Calculated properties

Q: What does r²SCAN give for a N_O center (site 2 of 4) in Ruddlesden–Popper Cr₃O₁₀Sr₄ (10% N-doped) (remark: not the ground state)?
A: The largest spin moment on one atom is 1.965 μB.

Task: estimate the r²SCAN result for the (100) surface of SrPdMnGe2 in I-4m2 (8.5 Å film).
Answer: work function 3.88 eV

Task: estimate the r²SCAN result for Ge₂Si (001) in P2/m (H-capped slab of thickness 9.7 Å).
Answer: electron affinity 3.55 eV

Task: estimate the GGA-PBEsol result for sodium cyanamide (010) in C2/m (4.9 Å thick film).
Answer: surface energy 0.31 J/m2

Task: estimate the r²SCAN result for a Ga_Li center in ferroelectric LN in R3c (1 in every 8 substituted) (remark: doubtful: the moment doesn't fit the electron count, so bands are partly filled on this k-mesh).
Answer: net spin moment of the cell 0.783 μB and largest spin moment on one atom 0.106 μB

Task: estimate the SevenNet-0 (machine-learned potential) result for F₂O₄Pb₂Se in C2/c.
Answer: shear modulus (Hill average) 12.08 GPa, Young's modulus (Hill average) 33.41 GPa, Poisson's ratio (Hill average) 0.383, longitudinal speed of sound in a polycrystal 3.034 km/s, transverse speed of sound in a polycrystal 1.322 km/s and elastic Debye temperature 176.8 K

Q: What does r²SCAN give for Br₂Li₅N (010) in Immm (6.0 Å thick film) (remark: doubtful: it includes the strain energy of another functional's geometry)?
A: The surface energy is 0.37 J/m2.

Q: What does GGA-PBEsol give for a neutral V_Y center in yttrium scandium aluminum nitride YSc₃Al₂N₆ in P3̄m1 (cell size N_atoms = 48) (remark: doubtful: the moment doesn't fit the electron count, so bands are partly filled on this k-mesh)?
A: The computed widest gap near the Fermi level is 0.288 eV and the computed gap between filled and empty levels is 0.000 eV.

Q: What does PET-MAD-S 1.6 (machine-learned potential) give for BaAg₂InSn intermetallic in Imm2 (remark: without LO-TO splitting)?
A: The highest zone-center phonon is 152 cm-1.

Task: estimate the HSE result for a neutral V_Ga center in ScNi₄Ga intermetallic in F4̄3m (24-atom supercell, referenced to the pure elements) (remark: doubtful: it includes the strain energy of another functional's geometry).
Answer: formation energy 2.36 eV

Q: What does GGA-PBEsol give for a neutral V_Zr center in MgZrCo intermetallic in Cmcm (cell size N_atoms = 36)?
A: The density of states within about 0.4 eV of the Fermi level is 0.857 states/eV per atom, the spin polarisation near the Fermi level is -6.44 % and the largest spin moment on one atom is 0.591 μB.

Task: estimate the GGA-PBEsol result for a Pb_Ge center (8-fold site) in calcium germanide Ca₅Ge₃ in I4/mcm (1 in every 12 substituted).
Answer: substitution energy -0.13 eV

Task: estimate the TASK result for the (110) surface of AgBO2 in I-42d (14.8 Å film).
Answer: ionization potential 5.55 eV

Q: What does HSE give for Al₂AsIn₃P₄ (100) in C2 (9.1 Å thick film) (remark: doubtful: it includes the strain energy of another functional's geometry)?
A: The surface energy is 1.45 J/m2.

Task: estimate the PET-MAD-S 1.6 (machine-learned potential) result for Ag₅Cu₄ intermetallic in P31m.
Answer: formation energy 0.12 eV/atom

Q: What does r²SCAN give for As₃FePSi₄ in P1?
A: The volume is 17.4 Å³/atom.

Task: estimate the DFT-LDA result for Pt₄AgZn₅ intermetallic in P4/mmm (remark: doubtful: it includes the strain energy of another functional's geometry).
Answer: formation energy -0.48 eV/atom

Task: estimate the r²SCAN result for a (110) film of TaAuAg intermetallic (~8 Å thick, outermost Ag replaced by Cu).
Answer: work function 4.38 eV

Task: estimate the rVV10 result for the copper vanadium fluoride CuV₂F₁₂ in P1̄.
Answer: magnetic moment 0.07 μB/atom

Q: What does EV93 give for a (010) slab of yttrium rhodium silicide Y₂RhSi₂ in C2/m (8.3 Å thick film)?
A: The work function is 3.37 eV.

Task: estimate the r2SCAN+rVV10 result for a (112̄0) slab of Ir₃Pt intermetallic in R3̄m (8.2 Å thick film).
Answer: density of states within about 0.2 eV of the Fermi level 1.180 states/eV per atom

Task: estimate the r²SCAN result for a neutral Ti-on-Cr antisite in Ti2CrMoC4 in P-1 (32-atom cell).
Answer: density of states within about 0.4 eV of the Fermi level 0.289 states/eV per atom, spin polarisation near the Fermi level -4.23 %, net spin moment of the cell 2.108 μB and largest spin moment on one atom 2.046 μB

Task: estimate the HSE result for a (101̄1) slab of RuIr₄ intermetallic in R3̄m (7.0 Å thick film).
Answer: density of states within about 0.2 eV of the Fermi level 0.755 states/eV per atom

Task: estimate the GGA-PBEsol result for the zirconium palladium nickel phosphide Zr₃PdNi₃P₄ in Pm.
Answer: volume 14.9 Å³/atom